Computed values

AgNaH2F4 (010) surface in C2/m, no. 12, 7.0 Å thick layer | HSEsol | calculated direct band gap: 4.737 eV
Al5Ta3 in P4/mmm, no. 123 | DFT-PBEsol | cell length a: 3.940 angstrom | c-axis lattice parameter: 8.263 angstrom
TiS2 (titanium(IV) sulfide) in P-3m1, no. 164, 2D form, number of layers: 3 | PBE+D3(BJ) | cleaving energy: 0.56 J/m^2
TiNbGe4 in F222, (110) surface, 8.7 Å film | DFT-PBE | surface energy σ: 1.70 J/m^2
monoclinic HfO2 in P21/c, (010) surface, 5.2 Å film | SevenNet-l3i5+D3(BJ) (machine-learned potential) | surface energy σ: 2.59 J/m^2
In3P2As in P3m1, no. 156 | hybrid DFT (HSE06) | calculated largest spacing between adjacent energy levels near the Fermi level: 0.967 eV | calculated E_LUMO − E_HOMO: 0.967 eV
CoNaOTe (11-20) surface in R3m, no. 160, 6.5 Å thick layer | DFT (r2SCAN) (remark: doubtful: the cells may differ in a second way, such as a distortion that only some of them made, so their differences needn't come from the stated change) | density of electronic states g(E) within roughly 0.2 eV on either side of the Fermi level: 0.284 states/eV per atom | spin polarization P close to the Fermi level: -21.32 % | maximum site-projected spin moment: 2.289 μB
In3GaP2As2 in Amm2, neutral Ga-on-In antisite (site 2 of 2), 32-atom cell, from the pure elements | PW91 (remark: doubtful: it includes the strain energy of another functional's geometry) | E_form: -0.35 eV